Calculated properties

[PBE] LaTeO in Cmce (remark: doubtful): electronic DOS in a window of about ±0.4 eV centered on the Fermi energy = 0.147 states/eV per atom
[r2SCAN] IrTiO4 in Cmmm, neutral vacant Ti site, 24-atom host supercell: electronic DOS in a window of about ±0.4 eV centered on the Fermi energy = 0.506 states/eV per atom